[HSE06-D3(BJ)//r2SCAN+rVV10] amorphous TiO2 with 4.1 OH/nm², reaction Ru(tmm)(CO)3 → Ru(tmm)(CO)2* + CO (Ru(tmm)(CO)3 = tricarbonyl(trimethylenemethane)ruthenium) at a full inhibitor layer of acetylacetone (enol) (bound by Hacac + OH* → C5H7O2* + H2O; 2.0 per nm²), cell footprint 1.46 nm² (remark: not checked against measurements; one patch of a glass that a learned potential made): ΔEr for forming the adsorbed products from the non-interacting reactants = 0.28 eV, reaction energy to the fully separated products, referenced to the separated reactants = 0.53 eV
[RPBE] C54 titanium disilicide (space group Fddd, No. 70), In_Ti–V_Ti, ground-state configuration along the migration path (remark: a rival form or path lies close; not checked against measurements): lowest principal value of the force dipole tensor (positive when it dilates the crystal) = 1.3 eV, P2, elastic dipole tensor eigenvalue with P1 ≤ P2 ≤ P3 (positive for expansion) = 8.5 eV, largest principal value of the elastic dipole tensor (positive for lattice expansion) = 11.1 eV
[r²SCAN] Al3Sc (space group Pm-3m), Ni on Al's site at the superlattice intrinsic stacking fault on (111), with a shift of 1/3[-1-12]: Q_Bader(Ni), site nearest the fault plane = -1.34 e, distance between nickel and its closest atom, for Ni on the site nearest the fault plane = 2.604 angstrom, QTAIM charge of Ni at a site remote from the fault = -1.17 e, dNN(Ni) far from the fault = 2.765 angstrom, ΔV_rel at a site remote from the fault plane = -6.1 Å^3
[r2SCAN+SOC + Boltzmann transport with a constant relaxation time] B32 LiIn, DFT-r2SCAN optimised crystal structure (remark: the same calculation in r2SCAN missed its lab check on Hall coefficients for a constant mean free path; the lattice has imaginary phonons at 295 K in one or more functionals; the mean Hall coefficient's sign depends on the scattering that is assumed): ordinary low-field Hall coefficient RH at 295 K (negative for electrons) = 36.9 ×10⁻¹⁰ m³/C
[HSE06] AlN (wurtzite), Mg content 25% and Mo content 8.33% of cation sites, zero stress, one Al32Mg12Mo4N48 special quasirandom structure (SQS), single-domain (remark: not checked against measurements): elastic constant C11 = 296 GPa, elastic constant C12 = 118 GPa, elastic constant C13 = 102 GPa, elastic constant C33 = 248 GPa, elastic constant C44 = 92 GPa
[r2SCAN with HSE06 band edges] wurtzite zinc oxide, point defect Co_i (remark: a lower state may be missing; less sure for a partly filled d or f shell; the host's gap may be too narrow): E(2+/+) - E_VBM = 2.02 eV, E_CBM - E(2+/+) = 0.52 eV
[r²SCAN] amorphous InGaZnO4 of low density (5.53 g/cm³), O atom (bonded to 1 Ga and 3 Zn; 3.15 Å from the defect) at an O vacancy (charge 0; the missing O was bonded to 1 In, 1 Ga and 1 Zn; nearest metals Zn at 2.2 Å, In at 2.2 Å, Ga at 2.6 Å, Zn at 3.2 Å and Zn at 3.3 Å) (remark: not checked against measurements; a learned potential made the glass; it may ionize in a larger cell; with the core hole its sign may differ): O 1s XPS binding energy shift (initial-state approximation) referenced to the mean of all O sites in the defect-free film = 0.81 eV, initial-state oxygen 1s core-electron binding energy minus that of the same atom without the defect = 0.25 eV
[ωB97M-V/C-PCM//B3LYP-D4] aqueous oxidation of the Si-Si bond of Si(BH3⁻)(SiH3)(OH)-SiH3 (a cluster model of silicon with boron) by H2O2, one-step oxidation, [etchant] = 1 M, 3 extra explicit H2O (remark: this method missed its lab check): largest free energy barrier at 25 °C measured from the reactants or any preceding minimum = 123.7 kJ/mol, base-10 logarithm of the per-bond Eyring rate in s⁻¹ at 25 °C and an etchant concentration of 1 mol L⁻¹ = -8.9
[PBEsol+SOC + Landauer transport] Σ21 (4-21)[11-2] symmetric tilt grain boundary in bcc Ta (remark: the same calculation in r2SCAN missed its lab check): area-specific resistance = 0.674 fΩ m², average electron reflection coefficient = 54.4 %, area-normalised Landauer conductance, G/A = 0.8075 ×10¹⁵ S/m²
[HSE06] YNiAl2 (space group Cmcm, No. 63), after r2SCAN structural relaxation, unit cell with a < c < b: ballistic conductance per unit area across the (001) plane = 0.303 ×10¹⁵ S/m², ballistic conductance per unit area across the (100) plane = 0.526 ×10¹⁵ S/m², ballistic conductance per unit area across the (010) plane = 0.349 ×10¹⁵ S/m², ballistic conductance per unit area across the (110) plane = 0.521 ×10¹⁵ S/m², ballistic conductance per unit area across the (101) plane = 0.484 ×10¹⁵ S/m², ballistic conductance per unit area across the (011) plane = 0.364 ×10¹⁵ S/m²
[HSE06 ΔSCF on r2SCAN+rVV10 geometries] α-cristobalite SiO2(101) with 4.9 single silanols per nm², C atom (in C2H6Al; bonded to 3 H and Al; one of 2 alike) of the adsorbed product of the step O-SiMe3* + AlMe3 → O-AlMe2* + SiMe4 (earlier: SiMe3(NMe2) binds at O-H and loses NMe2 as HNMe2), coverage 0.61 per nm² (remark: its lab check passed, but had no case like this; the product may have lower forms): C 1s BE (vs. E_vac of the adsorbate-free surface, one-point calibration to experiment) = 289.12 eV
[r2SCAN+rVV10] pristine Ru(0001), reaction HfCl4 → HfCl3* + Cl* at a full inhibitor layer of pentanenitrile (bound by BuCN → C5H8N* + ½ H2; 2.5 per nm²), less one molecule per cell,, cell footprint 1.57 nm² (remark: other bonds change too): QTAIM charge of the reacting Ru atom at the transition state = 0.06 e, QTAIM charge of the reacting Hf atom at the transition state = 2.18 e, QTAIM charge of the reacting Cl atom at the transition state = -0.58 e
[a collision-limit estimate on ωB97M-V//PBE0-D3(BJ)] gas-phase reaction HfPh(NMe2)3 → Hf(NMe2)3 + Ph (remark: not checked against measurements): upper limit of log10 k∞ (k∞ in s⁻¹) at 200 °C = -23.7, upper limit of log10 k∞ (k∞ in s⁻¹) at 300 °C = -16.2, upper limit of log10 k∞ (k∞ in s⁻¹) at 400 °C = -10.9
[scalar-relativistic ωB97M-V] isolated Br⁰–Mo⁰ atom pair, lowest electronic state found, unrestricted calculation (remark: unlike r2SCAN's): net unpaired electron count at an internuclear distance of 0.3 Å = 1, net unpaired electron count at an internuclear distance of 1.5 Å = 3, net unpaired electron count at an internuclear distance of 1.6 Å = 3
[r2SCAN+rVV10] vitreous Si3N4, one Ar atom, one amorphous cell, at the diffusion path's bottleneck, nearest atom 1.92 Å from its center in the gas-free matrix, minimum penetrant–matrix distance Ar–N 2.36 Å (remark: not checked against measurements; a learned potential made the glass; bonds of the glass change; the gas only turns or shifts at the saddle; counted from a lower form of the glass; a lower path may be missing): activation energy of permeability (peak of the lowest-barrier path across the glass, gas-phase reference) = 8.32 eV, percolation barrier for diffusion through the glass, measured from the deepest site = 6.90 eV, ΔE_ZPE for the barrier to permeation = 0.04 eV
[PBE0-D3(BJ)/SMD//B3LYP-D4 with no outer waters] aqueous-phase conversion of [TaO(OH)4(H2O)]⁻ to [TaO(H3SiO4)(OH)3(H2O)]⁻ by H4SiO4 with release of H2O, ligand, in any protonation state: silicate (remark: not checked against measurements, and ωB97M-V/SMD's mean absolute error on binding constants is 8.1 log units): log Keq at 25 °C = 5.1
[HSE06 on r2SCAN geometries] amorphous In-Ga-Zn-O (In:Ga:Zn = 2:2:1), O atom (bonded to 3 Ga; 3.27 Å from the defect) at interstitial H (charge +1; as a hydroxyl; nearest metals Ga at 2.4 Å, Zn at 2.6 Å, In at 2.7 Å, Ga at 2.8 Å and In at 2.9 Å) (remark: such values missed their lab check; a learned potential made the glass): ¹⁷O C_Q = 4.97 MHz
[detailed balance with unit sticking on RPBE//rev-vdW-DF2] Mo((CH3)3CN)2Cl2 adsorbed on Mo(110) (remark: the same calculation in rev-vdW-DF2 missed its lab check on binding energies; some starts fell apart, so it may be short-lived): desorption rate constant at 200 °C, log10(k/s⁻¹) = -4.7, desorption rate constant at 300 °C, log10(k/s⁻¹) = -0.4, desorption rate constant at 400 °C, log10(k/s⁻¹) = 2.6
[rev-vdW-DF2//r2SCAN+rVV10] TiCp(OMe)3 adsorbed on hydroxylated α-Al2O3(0001), with 15.3 bridging OH per nm², coverage 0.73 per nm², intact (remark: not checked against measurements): E_ads (negative for stable adsorption) = -0.89 eV
[r2SCAN-D4//PBE0-D3(BJ)] the gas-phase reaction WCp2H2 + NH3 → WCp2H(NH2) + H2 (remark: not checked against measurements; the barrier from the reactants' complex may be much higher): ΔH^‡ at 298 K for one step, referenced to isolated reactants = 229.7 kJ/mol
[HSE06] CaCd2 (space group Imma, No. 74), r²SCAN geometry, a < b < c setting: resistivity–mean free path product for transport along a, constant-λ approximation = 15.4 ×10⁻¹⁶ Ω m², ρλ along the b axis at constant λ = 14.0 ×10⁻¹⁶ Ω m², resistivity–mean free path product for transport along c, constant-λ approximation = 14.1 ×10⁻¹⁶ Ω m², ρλ product (constant mean free path, from the direction-averaged conductivity) = 14.5 ×10⁻¹⁶ Ω m²
[HSE06 ΔSCF on r2SCAN geometries] amorphous In-Ga-Zn-O (In:Ga:Zn = 1:3:6), Ga atom (neighbours O at 1.83, 1.88 and 1.94 Å; H at 1.57 Å; nearest metal Zn at 3.04 Å; 1.57 Å from the defect) at an O vacancy holding one H (charge -1; as H on metal; the missing O was bonded to 1 Ga and 3 Zn; nearest metals Zn at 1.4 Å, Zn at 1.4 Å, Zn at 1.6 Å, Zn at 3.4 Å and Zn at 3.4 Å) (remark: not checked against measurements; a learned potential made the glass; metals trap two of the electrons, and in HSE06 such forms are almost never as stable as charge +1; without the cell's charged background, about 0.2 eV higher per unit of positive charge): ΔEB(Ga 2p) with respect to the pristine-film Ga average = -0.25 eV
[optB88-vdW//r2SCAN+rVV10] clean TiN(100), reaction Ru(C6H6)(chd) → Ru(chd)* + C6H6* (Ru(C6H6)(chd) = (benzene)(1,3-cyclohexadiene)ruthenium) at a full inhibitor layer of acetic acid (bound by AcOH → C2H3O2* + ½ H2; 5.6 per nm²), less one molecule per cell,, cell footprint 1.78 nm² (remark: not checked against measurements; its electronic state is in doubt): ΔEr for forming the adsorbed products from the non-interacting reactants = -1.09 eV
[HISS + transition-state theory with a kT/h prefactor] a regular Si-Si bond near the interface of Si4O5N2 on Si(001), 1.0 Å into the Si from interface 1, total charge 0, reaction: Si-Si + H2 → Si-H + H-Si (remark: one path at one site in one model; not checked against measurements): log10 of the forward rate constant (s⁻¹) from the ZPE-corrected barrier at 125 °C = -16.8, log10 of the forward rate constant (s⁻¹) from the ZPE-corrected barrier at 400 °C = -4.4, common logarithm of the zero-point-corrected back-reaction rate in s⁻¹ at 125 °C = -10.3, common logarithm of the zero-point-corrected back-reaction rate in s⁻¹ at 400 °C = -0.6
[B2GP-PLYP-D3(BJ)//ωB97X-D3(BJ)] gas-phase ion-pair formation e⁻ + CoMe(CO)2 → Co(CO)2⁺ + CH3⁻ + e⁻ (remark: not checked against measurements): 0 K thermochemical limit for the reaction = 8.72 eV
[DD-RSH-CAM] 2H-molybdenum disulfide, point defect Cl_S: nearest-neighbour Cl–Mo distance, charge state 0 = 2.45 angstrom, Cl dopant offset from the lattice site at q = 0 = 0.22 angstrom, nearest-neighbour Cl–Mo distance, charge state -1 = 2.50 angstrom, Cl dopant offset from the lattice site at q = -1 = 0.24 angstrom
[PBE0-D3(BJ)//ωB97X-D3(BJ)] gas-phase reaction e + Pt(CO) → CO⁺ + Pt + 2e (remark: not checked against measurements; includes a large, rough spin-orbit shift; a ground state's spin is unsure): 0 K thermochemical limit for the reaction = 16.94 eV
[r2SCAN+rVV10] a 6-atom Al cluster on bare InP(110), lowest heaped or upright form (remark: may include a change of the surface itself): min. d(Al–Al), intracluster = 2.60 angstrom, shortest interatomic distance to P in the surface = 2.34 angstrom, sum of the Bader charges of the cluster atoms = 4.52 e, μ_spin(cluster), Hirshfeld = 0.0 μ_B, cluster–support adhesion energy, E_adh (gas-phase cluster fixed in the adsorbed geometry as reference, positive for binding) = 8.09 eV
[HSE06+rVV10 on r2SCAN+rVV10 geometries] single Mn atom on free-standing graphene with a C monovacancy whose 3 edge atoms are substituted by N (remark: the same calculation in r2SCAN+rVV10 missed its lab check): binding energy at the most stable site, relative to the free atom (positive = bound) = 3.89 eV, ETS (through-sheet penetration, free atom = 0) = -0.90 eV, lowest-energy-site energy with respect to an adatom on the pristine monolayer = -3.86 eV, saddle-point energy for permeation through the sheet, relative to an adatom on the pristine sheet = -0.86 eV
[PBEsol ΔSCF on r2SCAN+rVV10 geometries] bare Cu(111) surface, surface Cu atom (bonded to 9 Cu; level with the surface's top heavy atom; one of 16 alike): EB(Cu 2p3/2) (EF = 0, calibrated to one experimental line) = 932.49 eV, ΔEB(Cu 2p3/2) relative to the substrate line = -0.32 eV
[PBE0-D3(BJ)//ωB97X-D3(BJ)] O-loss channel forming MoH2⁻ in DEA to gaseous Mo(O)H2 (remark: not checked against measurements): 0 K thermochemical limit for the reaction = 5.18 eV
[RPBE] Al cluster with 5 atoms on Pt(111), unreacted with the surface (remark: the same calculation in r2SCAN+rVV10 missed its lab check): energy of the heaped or upright form less the flat-lying form = 1.38 eV